Li3CdGeP3 (13-1) surface (Cc)
functional: r2SCAN meta-GGA
remark: may be polar
surface energy σ: 0.7 J/m²